Simulation summary

aluminum antimonide (AlSb), iron interstitial, uncharged, 2 unpaired e⁻
functional: DFT-PBEsol
isotropic on-site force constant of Fe: 1.8 eV/Å²